First-principles data

| formula | symmetry | theory | cell volume per atom [Å3/atom] |
|---|---|---|---|
| MgNiCu | #63 | r2SCAN | 13.9 |